DFT results

Experimentally, ZnO (P63mc) has an electron mobility of 150 cm²/(V s) (in the basal plane) and an electron mobility of 167 cm²/(V s) (along c). Experimentally, ZnO (wurtzite, P63mc) has an electron mobility of 200 cm²/(V s) (bulk). ZnO (P42/mnm) was studied in PBEsol on HSE06 bands+SOC, where its isotropically averaged electron mobility μ_e at room temperature equals 361.3 cm²/Vs, its basal-plane component of the electron mobility tensor at room temperature equals 335.9 cm²/Vs and its electron mobility along the c axis at room temperature equals 412.0 cm²/Vs.
Zn4BeS3Te2 (R3m) was studied in r2SCAN+D3(BJ)-ATM, where its volume equals 22 Å^3/atom.